1. clean (110) surface of tungsten, surface W atom (bonded to 10 W, and to Si and Cl of the adsorbate; 0.1 Å above the adsorbate-free surface's top heavy atom; one of 2 alike) beside reacted SiCl4 (split into ClSi (on W) and 3 × Cl (on W)), θ = 0.88 nm⁻²: r2SCAN ΔSCF on r2SCAN+rVV10 geometries (remark: its lab check passed, but had no case like this; other products may be lower) W 4f7/2 binding energy (referenced to the Fermi level, calibrated to one measured line) 31.24 eV, XPS chemical shift of W 4f7/2 from the substrate component -0.15 eV, W 4f7/2 CLS in the initial-state approximation, relative to the substrate peak -0.05 eV, W 4f7/2 XPS shift due to final-state effects, measured from the substrate's own peak -0.10 eV
2. metal–insulator–metal stack of o-Hf0.5Zr0.5O2 and two W(001) contacts, enriched in oxygen by 6.0 atoms per nm², W atom (bonded to 2 O at 2.00 to 2.29 Å and 7 W at 2.65 to 3.10 Å; in the electrode's outer plane that the polarization points towards) in a stack: LAK ΔSCF on r2SCAN geometries (remark: atoms' shifts narrowly missed their lab check; one small model of the interface; the stack has a lower, rebuilt form) W 4f7/2 binding energy relative to the Fermi level, calibrated to one measured line 31.15 eV, W 4f core-level shift relative to the mean binding energy inside the electrode 0.11 eV
3. m-HfO2(010) between two W(110) contacts (5.6 extra O/nm²), W atom (bonded to 1 Cl at 2.58 Å and 10 W at 2.59 to 3.21 Å; bonded to the added Cl; in the electrode's outer plane) at Cl on O's site (2.1 Å into the monoclinic HfO2(010) from the electrode's outer plane) in a stack: PBEsol ΔSCF on r2SCAN geometries (remark: atoms' shifts narrowly missed their lab check; one small model of the interface; includes a wider rearrangement of the stack; atoms move off their sites) W 4f7/2 binding energy relative to the Fermi level, calibrated to one measured line 30.82 eV, W 4f core-level shift relative to the mean binding energy inside the defect-free electrode -0.32 eV, W 4f core-level shift in the initial-state approximation, relative to the average for atoms inside the electrode in the absence of the defect -0.20 eV, contribution of final-state effects to the tungsten 4f XPS shift from the mean peak position inside the electrode of the defect-free system -0.12 eV
4. p(2×1)-O/Mo(110) (0.5 ML, threefold hollow), W atom (in F5W; bonded to 5 F, and to 2 O of the surface) of the adsorbed product of the step WF6 → WF5* + F*, θ = 0.89 nm⁻²: PBEsol ΔSCF on r2SCAN+rVV10 geometries (remark: its lab check passed, but had no case like this; its calibration, in a metal, may not carry over; the product may have lower forms; less sure for a transition metal in a compound) W 4f7/2 binding energy (referenced to the Fermi level, calibrated to one measured line) 34.11 eV
5. bare (110) face of RuAl, W atom (bonded to 6 F, and to Ru of the surface) of intact adsorbed WF6, θ = 1.00 nm⁻²: RPBE ΔSCF on r2SCAN+rVV10 geometries (remark: its lab check passed, but had no case like this; partly dissociated, with a bond stretched by over 18%; its calibration, in a metal, may not carry over; at best metastable, as a reacted form is lower; less sure for a transition metal in a compound) W 4f7/2 binding energy (referenced to the Fermi level, calibrated to one measured line) 33.88 eV